Simulation summary

According to GGA-PBEsol, the point defect O(i)^× in Se (space group P3_121, no. 152) (27-atom host supercell) has a largest shift of a host atom of 0.481 Å.

According to GGA-PBEsol, the point defect H(i)^× in SiGe3N4O2 (space group P1, no. 1) (30-atom host supercell) has a largest shift of a host atom of 0.210 Å.

At the GGA-PBEsol level, the point defect H(i)^× in rutile NiF2 (24-atom host supercell) shows a largest shift of a host atom of 0.510 Å.

At the GGA-PBE level, the point defect H(i)^× in Li4NI (space group R-3m, no. 166) (24-atom host supercell) shows a largest shift of a host atom of 0.892 Å.

At the GGA-PBEsol level, a neutral Ni interstitial in BaFeNiAl9 (space group P-6m2) (24-atom cell) shows a largest shift of a host atom of 0.648 Å.

At the r²SCAN level, a neutral H interstitial in CaGaGeH (space group P3m1) (36-atom cell) shows a largest shift of a host atom of 0.138 Å.

According to r²SCAN, the point defect H(i)^× in MgO (32-atom host supercell) has a largest shift of a host atom of 0.108 Å.

At the GGA-PBEsol level, the point defect Sn(i)^× in Li3Ag3Sn2 (space group Pmm2, no. 25) (biaxially strained by -1% in the (001) plane (ordered-cell indices), supercell of 32 atoms) shows a largest shift of a host atom of 2.667 Å.

At the GGA-PBEsol level, the point defect V(O)^× in NiP2O6 (space group P-31m, no. 162) (27-atom host supercell) (remark: not the ground state) shows a largest shift of a host atom of 0.109 Å.

At the GGA-PBEsol level, the point defect H(i)^× in spinel Hf3N4 (28-atom host supercell) shows a largest shift of a host atom of 0.200 Å.

At the GGA-PBEsol level, the point defect H(i)^× in inverse spinel MgGa2O4 (space group Imma, no. 74) (28-atom host supercell) shows a largest shift of a host atom of 0.251 Å.

According to GGA-PBE, a neutral Si interstitial in Zr3Ti2Si3 (space group P63/mcm) (32-atom cell) has a largest shift of a host atom of 0.144 Å.

At the GGA-PBEsol level, the point defect S(i)^× in ZnS (space group Cm, no. 8) (30-atom host supercell) shows a largest shift of a host atom of 1.276 Å.

According to rev-vdW-DF2, a neutral O interstitial in Mo2SeTe3 (space group P-3m1) (36-atom cell) has a largest shift of a host atom of 0.125 Å.

According to GGA-PBEsol, a neutral H interstitial in LiC (space group Immm) (under -1.2% of biaxial strain in the (001) plane, 32-atom cell) has a largest shift of a host atom of 0.130 Å.

According to GGA-PBEsol, the point defect Si(i)^× in BaPtSi3 (space group I4mm, no. 107) (25-atom host supercell) has a largest shift of a host atom of 0.677 Å.